DFT results

At the r2SCAN+SOC level, a Sr-on-Ca substitution in rhombohedral Ca2Pd3Zn (R-3m, #166) (1 in 8) shows a ΔE_sub of 0.33 eV.
According to HSE06, a Ti-on-Sc substitution (site 1 of 3) in rhombohedral Sc3In3AlN7 (R3m, #160) (1 in 9) (remark: doubtful: it includes the strain energy of another functional's geometry) has a ΔE_sub of 1.20 eV.
At the HSE06 level, a Ni-on-P substitution in orthorhombic Ag3PSe4 (Pmn21, #31) (1 in 4) (remark: doubtful: it includes the strain energy of another functional's geometry) shows a ΔE_sub of 1.90 eV.
At the mBEEF level, an As-on-N substitution (site 2 of 2) in orthorhombic ZnSiN2 (1 in 16) (remark: doubtful: it includes the strain energy of another functional's geometry) shows a ΔE_sub of 4.05 eV.
According to PBEsol, Lu substituting for Sc in Sc2Mn3Al (R-3m) (1 in 8) has a ΔE_sub of 0.35 eV.
At the optB88-vdW level, a Hf-on-Pb substitution in rock salt PbSe (1 in 16) (remark: doubtful: it includes the strain energy of another functional's geometry) shows a ΔE_sub of -0.10 eV.
At the rev-vdW-DF2 level, a Pb-on-In substitution (site 4 of 6) in trigonal In6PAs4Sb (P3m1, #156) (1 in 18) (remark: doubtful: it includes the strain energy of another functional's geometry) shows a ΔE_sub of 1.01 eV.
According to PBEsol, a Cd-on-In substitution (site 2 of 2) in tetragonal In3Ga5Sb8 (P-4m2, #115) (1 in 6) (remark: doubtful) has a ΔE_sub of 0.31 eV.
At the r2SCAN level, a W-on-Mo substitution in tetragonal MgMoIr2 (P4/mmm, #123) (1 in 8) shows a ΔE_sub of -0.04 eV.
According to SCAN+rVV10, an Ir-on-Rh substitution in rhombohedral RhTe6I3 (R-3c, #167) (1 in 4) (remark: doubtful: it includes the strain energy of another functional's geometry) has a ΔE_sub of 0.38 eV.
At the PBEsol level, a Ta-on-Zr substitution (site 1 of 2) in trigonal Hf3Zr2Se6Te4 (P3m1, #156) (1 in 6) (remark: doubtful: it includes the strain energy of another functional's geometry) shows a ΔE_sub of 1.85 eV.
According to vdW-DF2, an Ag-on-In substitution in hexagonal LaZnIn (P63mc, #186) (1 in 8) (remark: doubtful: it includes the strain energy of another functional's geometry) has a ΔE_sub of 0.49 eV.
At the r2SCAN+D3(BJ)-ATM level, an Al-on-Ge substitution (site 2 of 2) in tetragonal La8PtGe5 (I-4, #82) (1 in 10) shows a ΔE_sub of 1.99 eV.
According to r2SCAN+rVV10, an As-on-Se substitution in tetragonal Cu2PdGeSe4 (I-42m, #121) (1 in 16) (remark: doubtful: it includes the strain energy of another functional's geometry) has a ΔE_sub of 0.51 eV.
At the rMS-RPBEl level, a Bi-on-Mg substitution (site 1 of 3) in monoclinic Mg3CdZn2S6 (Cm, #8) (1 in 9) (remark: doubtful: it includes the strain energy of another functional's geometry) shows a ΔE_sub of 4.20 eV.
At the r2SCAN level, a Sb-on-Zr substitution in tetragonal Zr2Si (I4/mcm, #140) (1 in 16) (remark: doubtful: it includes the strain energy of another functional's geometry) shows a ΔE_sub of 1.44 eV.
According to r2SCAN+SOC, a Ti-on-Hf substitution in rhombohedral Hf3N (R-3c, #167) (1 in 24) (remark: doubtful: it includes the strain energy of another functional's geometry) has a ΔE_sub of 0.14 eV.
At the r2SCAN level, a Pb-on-Mg substitution (12-fold site) in tetragonal Mg2Ge (P4/nmm, #129) (1 in 16) shows a ΔE_sub of 1.40 eV.
According to r2SCAN+D3(BJ), a Ta-on-Hf substitution (site 3 of 3) in triclinic Hf5Ti2C7 (P-1, #2) (1 in 10) has a ΔE_sub of 0.29 eV.
At the PBEsol level, Co substituting for Pt (site 2 of 4) in Ca2HfPt7P3 (F222) (1 in 14) shows a ΔE_sub of 0.85 eV.
According to r2SCAN+SOC, a Si-on-Ga substitution (3-fold site) in tetragonal SrGa6 (P4/mmm, #123) (1 in 24) (remark: doubtful: it includes the strain energy of another functional's geometry) has a ΔE_sub of 0.62 eV.
According to HSE06, a Bi-on-Se substitution (site 1 of 2) in triclinic MgGaAlSe2Te2 (P1, #1) (1 in 10) has a ΔE_sub of 2.56 eV.
At the r2SCAN+SOC level, a Ge-on-As substitution in tetragonal Cu3AsTe4 (I-42m, #121) (1 in 4) (remark: doubtful: it includes the strain energy of another functional's geometry) shows a ΔE_sub of -0.65 eV.
At the r2SCAN+rVV10+SOC level, a Si-on-Ga substitution in trigonal Co2Ga2Ge (P-3m1, #164) (1 in 12) (remark: doubtful: it includes the strain energy of another functional's geometry) shows a ΔE_sub of -0.23 eV.